{"compound": "carbon-bridged OSG (SiCOH) with bridging CH2:O = 1:3 (model Si32C16O48H32)", "system": "one HCl molecule, transition state at the bottleneck of one cell, in a ring of 9 Si, 3 C and 6 O atoms, centered 2.11 Å from the nearest atom of the unperturbed glass, shortest contact H–O 1.87 Å", "method": "r2SCAN+rVV10", "remark": "the glass is a bond-switching model; the top is approximate, as no saddle converged", "harmonic vibrational frequency of the guest's highest mode with the glass atoms frozen [cm^-1]": 2680, "2nd highest harmonic eigenfrequency of the guest with the glass immobilised [cm^-1]": 600, "ω_harm of the guest (3rd highest mode, fixed host) [cm^-1]": 350, "4th highest harmonic frequency from the guest-only partial Hessian [cm^-1]": 200, "5th highest harmonic frequency from the guest-only partial Hessian [cm^-1]": 110}
{"compound": "(Mg, Si)-codoped w-AlN with Mg on 8.33% and Si on 8.33% of cation sites", "system": "no applied stress, one SQS realization with cell contents Al40Mg4Si4N48, uniformly poled (one domain)", "method": "r2SCAN+rVV10", "frozen-ion piezoelectric constant e33 [C m⁻²]": -0.41, "internal-strain part of the piezoelectric stress constant e33 [C m⁻²]": 1.90, "C33 at fixed internal atomic coordinates [GPa]": 470}